Ni5O8 [R-3m]; r²SCAN+U; slope of E_g versus pressure -10.2 meV/GPa; calculated slope of E_g versus the natural logarithm of volume 1.25 eV; calculated direct-gap volume deformation potential a_V 0.97 eV; d ln M/d ln V 0.13; K 122 GPa
SrAu3Zn2 [P6/mmm]; r²SCAN; position of the reflectivity dip 430 nm; reflectivity at the dip 43 %